DFT results

Formula, Space group, Functional, Remark, Result
ZnSiAsP, I2₁2₁2₁, DFT-PBEsol, -, density 4.138 g/cm³; mean distance to the nearest neighbour 2.315 Å; lattice constant a 5.449 Å; lattice constant b 5.491 Å; lattice constant c 10.70 Å; mean distance from P to its 4 nearest neighbours 2.317 Å
ordered Pt₅Zn₀.₅Hg₀.₅Al₂, Immm, DFT-r2SCAN, -, density 16.09 g/cm³; mean distance to the nearest neighbour 2.662 Å; lattice constant a 7.536 Å; lattice constant b 7.965 Å; lattice constant c 7.993 Å; mean distance from Zn to its 12 nearest neighbours 2.759 Å
ordered Na₀.₂₅Li₀.₇₅O, Cm, DFT-r2SCAN, -, density 2.222 g/cm³; mean distance to the nearest neighbour 1.751 Å; lattice constant a 7.876 Å; lattice constant b 3.623 Å; lattice constant c 5.965 Å; β of the conventional cell 108.8 °
LaAuAl3Ga3, P4mm, DFT-r2SCAN, -, density 6.592 g/cm³; mean distance to the nearest neighbour 2.645 Å; lattice constant a 4.465 Å; lattice constant c 7.910 Å; mean distance from Ga to its 5 nearest neighbours 2.638 Å; mean distance from Al to its 5 nearest neighbours 2.608 Å
Co₃Cr, Pm3̄m, DFT-PBEsol, doubtful, density 9.305 g/cm³
Nb10FeCo, I4/mmm, DFT-r2SCAN, -, density 8.556 g/cm³; mean distance to the nearest neighbour 2.780 Å; lattice constant a 4.595 Å; lattice constant c 19.19 Å; mean distance from Fe to its 8 nearest neighbours 2.733 Å; mean distance from Co to its 8 nearest neighbours 2.733 Å
Sr2PbF6, Immm, DFT-r2SCAN, -, density 5.525 g/cm³; mean distance to the nearest neighbour 2.516 Å; lattice constant a 4.128 Å; lattice constant b 5.841 Å; lattice constant c 12.38 Å; mean distance from Sr to its 8 nearest neighbours 2.515 Å
PbGaPtBaGe, Aem2, DFT-r2SCAN, -, density 9.286 g/cm³; mean distance to the nearest neighbour 2.740 Å; lattice constant a 6.817 Å; lattice constant b 6.727 Å; lattice constant c 10.64 Å; mean distance from Pb to its 4 nearest neighbours 2.919 Å
Zr6ON, P312, DFT-r2SCAN, -, density 6.594 g/cm³; mean distance to the nearest neighbour 2.277 Å; lattice constant a 5.696 Å; lattice constant c 10.35 Å; mean distance from O to its 6 nearest neighbours 2.299 Å; mean distance from N to its 6 nearest neighbours 2.274 Å
In₂ZnCu₂Se₂S₃, Cm, DFT-r2SCAN, -, density 5.064 g/cm³; mean distance to the nearest neighbour 2.365 Å; lattice constant a 20.65 Å; lattice constant b 3.977 Å; lattice constant c 5.607 Å; β of the conventional cell 105.7 °
ordered Ti₂GaSn₁.₅Ge₁.₅, Cm, DFT-r2SCAN, -, density 6.995 g/cm³; mean distance to the nearest neighbour 2.722 Å; lattice constant a 7.577 Å; lattice constant b 7.694 Å; lattice constant c 7.611 Å; β of the conventional cell 104.5 °
Al₃Pt₂Ni₂Si₅, Fmm2, DFT-r2SCAN, -, density 6.830 g/cm³; mean distance to the nearest neighbour 2.372 Å; lattice constant a 7.831 Å; lattice constant b 7.881 Å; lattice constant c 11.49 Å; mean distance from Al to its 10 nearest neighbours 2.665 Å